Q: What does DFT-HSE06 give for MnSO4 (space group Pnma)?
A: The electronic permittivity is 2.70, the refractive index is 1.64, the birefringence is 0.008, the reflectance below the gap is 0.059 and the electronic polarisability is 6.43 Å³ per formula unit.